DFT results

Compound & Space group & Method & AFQMC correction to the cohesive energy [eV atom⁻¹] \\
\hline
Rb2MgBr4 & I4/mmm & AFQMC on cohesion (against r2SCAN+rVV10) & -0.05 \\
orthorhombic Be2AlO2N & Cmc2_1, No. 36 & AFQMC on cohesion (against r2SCAN) & -0.06 \\
rhombohedral GaF3 & - & AFQMC on cohesion (against r2SCAN) & -0.02 \\
Ca5ZnO6 & C2/m & AFQMC on cohesion (against r2SCAN) & -0.15 \\
orthorhombic MoB2O6 & Pmn2_1, No. 31 & AFQMC on cohesion (against r2SCAN) & -0.11 \\
tetragonal MgAl2Se4 & P-42m, No. 111 & AFQMC on cohesion (against r2SCAN+rVV10) & -0.09 \\
trigonal NaLiMgS2 & P3m1, No. 156 & AFQMC on cohesion (against r2SCAN+rVV10) & -0.05 \\
LiNbO3-type MgTiO3 & R3c & AFQMC on cohesion (against r2SCAN) & -0.12 \\